formula, space group, case, theory, remark, result
ordered Hf0.5Zr0.5O2, No. 7, "S replacing O, polar orthorhombic phase, Hf and Zr in alternate (001) planes, charge -1, spin 1/2, on the O site with 1 Hf and 2 Zr at a mean 2.11 Å, about C1 symmetry, nucleus: Zr with 7 O at 2.09 to 2.22 Å, 3.19 Å from the atom with the most spin", DD-PBE0 on HSE06 geometries, -, atomic spin population (Voronoi partitioning) 0.175 electrons
galena (lead(II) sulfide), No. 225, "Y replacing Pb, μ_i = μ_i(pure element) for every species", rev-vdW-DF2 with HSE06 band edges, not checked against measurements, "energy of defect formation with the Fermi level at the gap centre -3.92 eV; energetically most favorable charge state, Fermi level halfway between VBM and CBM 1 e"